SiHI dissociation into SiH and I on NiSi(111) / non-spin-polarized r2SCAN+rVV10//rev-vdW-DF2 in VASP (remark: the same calculation in rev-vdW-DF2 missed its lab check; these minima needn't be the lowest) / forward barrier height from the neighbouring reactant-side minimum to the transition state 0.288 eV / reverse activation energy relative to the adjacent product-side local minimum 0.918 eV
Cl-terminated Si(001)-(2×1) with a subsurface C neighbour (one atom, just below the reaction site), reaction H2(g) + Cl* → H* + HCl(g) (exchange with a surface group; the two bonds swap partners) at a surface Si atom, in-plane supercell area 2.36 nm² / rev-vdW-DF2//r2SCAN+rVV10 (remark: not checked against measurements) / energy barrier measured from the adsorbed state 1.87 eV / ΔE‡ measured from the infinitely separated reactants 1.83 eV / reverse barrier height with respect to the products in their adsorbed state 1.26 eV
phosphorus–chlorine neutral-atom pair in isolation, putative electronic ground state / scalar-relativistic r2SCAN / ε_HOMO(R = 0.45 Å) -6.94 eV / ε_HOMO(R = 0.5 Å) -6.69 eV / ε_HOMO(R = 0.6 Å) -4.99 eV / ε_HOMO(R = 0.7 Å) -3.23 eV / ε_HOMO(R = 0.8 Å) -2.81 eV / ε_HOMO(R = 0.9 Å) -3.22 eV
gaseous N,N'-diisopropyl-N'',N''-dimethylguanidine (Hguan), N atom (bonded to 3 C), molecule in isolation / RPBE ΔSCF on r2SCAN+rVV10 geometries / E_B(N 1s) (E_vac = 0, calibrated to one experimental line) 404.63 eV / N 1s CLS relative to N coordinated to 3 H in an isolated NH3 molecule -0.89 eV
a-Si2N2O surface with 1.7 NH2 nm⁻², 3.4 OH nm⁻² and 3.4 NH nm⁻², (cyclopentadienyl)tris(dimethylamido)hafnium adsorbed, in-plane cell area 1.18 nm² / r2SCAN+rVV10 (remark: one patch of a glass that a learned potential made; the slab has a lower form) / shortest distance from the molecule's N to the surface's H 1.70 angstrom / max. Δd/d_0 of the molecule's Hf-N bonds on adsorption 3 % / net Bader charge on the adsorbed molecule 0.09 e
Me2AlCl on bare IrO2(110), molecular adsorbate, areal density 0.83 nm⁻² / rev-vdW-DF2 (remark: the same calculation in r2SCAN+rVV10 missed its lab check; the thin slab distorts; at best metastable, as a reacted form is lower in r2SCAN+rVV10) / E(adsorbate/surface) − E(surface) − ½E([AlMe2Cl]2) -2.45 eV
baddeleyite-type HfO2, As-for-Hf substitution (As_Hf), charge -2, spin 1/2, about C1 symmetry, nucleus: O with 3 Hf at 2.04 to 2.14 Å, 2.86 Å from the atom with the most spin / r2SCAN on HSE06 geometries (remark: this charge is never the stable one) / e²qQ/h for ¹⁷O 0.89 MHz / atomic spin population (Voronoi partitioning) 0.015 electrons
N vacancy near the interface of Si3N4 on polar GaN surfaces, depth 4.0 Å in a-Si3N4 from interface 2 with the N face (000-1) of GaN, site with 3 Si neighbours / HSE (remark: one site in one model; not converged with the cell's size; this method missed its lab check; includes rebonding) / ΔQ = (Σ m_i ΔR_i²)^½ between charge states +3 and +1 11.8 amu^½ Å
pristine (100) surface of TiN, reaction [C4H10N]* + Ru(tmm)(CO)3 → [C4H10N]Ru(tmm)(CO)2* + CO (Ru(tmm)(CO)3 = tricarbonyl(trimethylenemethane)ruthenium) at a full inhibitor layer of butylamine (bound by BuNH2 → C4H10N* + ½ H2; 5.6 per nm²), less one molecule per cell,, in-plane cell area 1.78 nm², pressure of the gas 10 Pa / transition-state theory on rev-vdW-DF2//r2SCAN+rVV10 (remark: not checked against measurements; a higher saddle may lie on the way; a spectator ligand has slipped on or left its metal; an unconfirmed saddle; with estimated vibrations) / decadic logarithm of the reverse reaction rate constant, k in s⁻¹, at 250 °C 9.2 / log10 of the fraction of impinging molecules that react at 250 °C -25.8
As-doped Ge (Fd-3m, 8.1×10²⁰ cm⁻³, 1.85 at.% substitutional As), neutral dopants in a periodic supercell, undoped r2SCAN lattice parameters, without SOC, CBM taken at L / LAK on r2SCAN geometries (remark: the same calculation in HSE06 missed its lab check; the sampled k-points may miss some valleys) / optical band gap widening (undoped host, same electron concentration, jellium background) 0.386 eV / electron optical effective mass (undoped host, same electron concentration, jellium background) 0.188 m₀ / unscreened plasma energy ħω_p of the undoped host at the same electron density in jellium 2.44 eV
the gas-phase reaction CH3CH(CH3)NCHCHO → CH3C(CH3)NCHCHO + H / optB88-vdW//PBE0-D3(BJ) (remark: not checked against measurements) / reaction enthalpy at 298 K 296.4 kJ/mol
a-SiO2 with an OH site density of 4.1 sites/nm², bis(cyclopentadienyl)ruthenium adsorbed on a full inhibitor layer of trimethoxy(propyl)silane (bound by Si(nPr)(OMe)3 + H* → SiC5H13O2* + CH4O; 2.8 per nm²), less one molecule per cell,, in-plane cell area 1.45 nm² / optB88-vdW//r2SCAN+rVV10 (remark: not checked against measurements; one patch of a glass that a learned potential made; the slab has a lower form) / adsorption energy of the intact molecule, negative when bound -0.96 eV
the transition state of the gas-phase ligand exchange MoBr4 + Si2H6 → MoHBr3 + SiH3SiH2Br, triplet path / ωB97X-D3(BJ) / distance between the Si and Br atoms of the bond being made 2.60 angstrom / MBO(Si···Br) for the bond being formed 0.48
Ru (space group P6_3/mmc), tellurium on a ruthenium site at a coherent twin boundary (CTB) on (10-12) / r²SCAN / Bader charge of Te at the tighter fault-plane site 0.21 e / d_NN(Te), tighter site in the fault plane 2.58 angstrom / tellurium Bader net charge away from the fault (bulk-like site) 0.16 e / d_NN(Te) far from the fault 2.702 angstrom / V_rel (far from the fault) 6.1 Å³
MgO (space group Fm-3m), Co-for-Mg substitution (Co_Mg), each chemical potential set to the energy per atom of the pure element / rev-vdW-DF2 with HSE06 band edges (remark: not checked against measurements) / midgap formation energy 4.48 eV / favoured charge state with the Fermi energy at the middle of the band gap 0.00 e
cleavage of the bond to H in SiH3N(C(CH3)(NCH(CH3)2))(CH(CH3)2)* yielding SiH2N(C(CH3)(NCH(CH3)2))(CH(CH3)2)* and one H adatom on the Ni-terminated δ-Ni2Si(100) slab (bulk axes b < a < c) / r2SCAN+rVV10//rev-vdW-DF2 (remark: the same calculation in rev-vdW-DF2 missed its lab check; it probably has a faster way to split) / barrier height from the adsorbed reactant to the transition state 0.00 eV / E_a,app (from the gas-phase reactant) -3.19 eV